Simulation summary

Crystal & Space group & System & Functional & Result \\
\hline
cobalt monoselenide & P6$_{3}$/mmc & -3.6% uniaxial strain along [0001], other dimensions held & DFT (r2SCAN) & minimum optical phonon frequency ω$_{min}$ at the Γ point (imaginary modes negative) 102.3 cm^-1 \\
SnSiO4 & F-43m & - & DFT-PBEsol & minimum optical phonon frequency ω$_{min}$ at the Γ point (imaginary modes negative) -122.2 cm^-1; mean clamped-ion dielectric constant 2.234; long-wavelength refractive index n$_{∞}$ averaged over polarisation directions 1.495; extraordinary minus ordinary refractive index 0.000 \\